Computed values

When ordered Na1.5Li0.5BeF4 [No. 15] is calculated with r2SCAN meta-GGA, the theoretical bandgap is 8.16 eV. We ran r2SCAN+rVV10 on RhLiNa2H6 [No. 164] and found that its density is 2.38 g/cc, its energy relative to the most stable decomposition products is 0 meV/atom and its cohesive energy of the solid is 2.80 eV/atom. When In2Ni3Se2 shandite is calculated with r2SCAN+rVV10, the quasi-static Q_LSPR (−ε_1/ε_2) at 633 nm is 0.00, the luminous transmittance in daylight (10 nm film) is 33 % and the polarization-dependent reflectance difference (633 nm) is 11 points. When TiBeK2O4 [No. 82] is calculated with r2SCAN meta-GGA, the magnetization M is 0.00 μB/atom.